isolated slab with 8 metal-atom layers built from bulk ferroelectric Pca21 ZrO₂ in the (101) orientation, polar c axis, 3 O adsorbed as peroxide per 37 Å² cell on each surface by r²SCAN+rVV10 (remark: not checked against measurements) => effective coordination number (ECoN) of cation layer 7 from the positive polar face 6.4, effective coordination number (ECoN) of cation layer 8 from the positive polar face 7.0
a free-standing (101) film of 8 cation layers cut from polar orthorhombic (Pca21) Hf0.5Zr0.5O2, polar axis c, Hf and Zr in alternate planes, with 2 × (OH⁻ added on the positive face and H⁺ added on the negative face) per 37 Å² cell by r²SCAN+rVV10 (remark: not checked against measurements; it may have no barrier to the lower form; only metastable) => effective coordination number (ECoN) of cation layer 7 from the positive polar face 6.1, effective coordination number (ECoN) of cation layer 8 from the positive polar face 4.8
a free-standing (-101) film of 8 cation layers cut from monoclinic (P21/c) HfO2, with 1 NH3 taken up on each face per 35 Å² cell by r²SCAN+rVV10 (remark: not checked against measurements; sensitive to the arrangement of H) => cation layer 7 effective coordination number (layers numbered from the higher-vacuum-level side) 6.8, cation layer 8 effective coordination number (layers numbered from the higher-vacuum-level side) 5.7